Calculated properties

Crystal, Space group, System, Theory, Remark, Result
GaAs, F-43m, "Au on Ga's site at the Ga core of the Frank partial of vacancy type, Burgers vector 1/3⟨111⟩, line along ⟨110⟩, fault plane (111), lowest core structure found, one defect per 16.0 Å of line", HSE06 on r²SCAN geometries, the same calculation in r2SCAN missed its lab check in Si, "binding energy to the dislocation (positive if they attract, Fermi level at mid-gap, charge 0 at the core and -1 in the bulk) 1.80 eV; binding energy to the dislocation (positive if they attract, charge 0) 2.12 eV; binding energy to the dislocation (positive if they attract, charge -2) 1.16 eV"
InP, F-43m, "interstitial Cu at the P core of the perfect 60° dislocation, Burgers vector 1/2⟨110⟩, line along ⟨110⟩, glide plane (111), core structure: glide set, with a 5/7 ring and a single period, one defect per 16.7 Å of line", dielectric-dependent r²SCAN hybrid on r²SCAN geometries, "the same calculation in r2SCAN missed its lab check in Si; includes the potential of a charged line, which depends on the cell", "binding energy to the dislocation (positive if they attract, charge +1) 1.47 eV"
SiC, P63mc, "Mg on Si's site at the C core of the basal 30° Shockley partial, 4H polytype, Burgers vector 1/3⟨1-100⟩, line along ⟨11-20⟩, glide plane (0001), core structure: glide set, with its core atoms paired along the line, one defect per 12.3 Å of line", r2SCAN, this method missed its lab check in Si, "binding energy to the dislocation (positive if they attract, Fermi level at mid-gap, charge -1 at the core and -2 in the bulk) 0.93 eV; binding energy to the dislocation (positive if they attract, charge 0) 1.55 eV; binding energy to the dislocation (positive if they attract, charge -1) 1.34 eV; binding energy to the dislocation (positive if they attract, charge -2) 0.76 eV"
Ta, Im-3m, "interstitial sulfur atom at the 1/2⟨111⟩ edge dislocation, dislocation with b = 1/2⟨111⟩ lying along ⟨112⟩ in the (110) slip plane, defect–image distance 8.0 Å along the line", RPBE on PBEsol geometries, the same calculation in r2SCAN missed its lab check, binding energy to the dislocation (positive if they attract) 1.37 eV
Si, Fd-3m, "silicon interstitial at the 90° Shockley partial, Burgers vector 1/6⟨112⟩, line along ⟨110⟩, glide plane (111), core structure: glide set, with the single-period reconstruction, one defect per 15.4 Å of line", r2SCAN, this method missed its lab check; may include the metastable core's own relaxation, "binding energy to the dislocation (positive if they attract, Fermi level 0.08 eV above the valence band) 1.42 eV; binding energy to the dislocation (positive if they attract, Fermi level 0.59 eV above the valence band) 2.19 eV"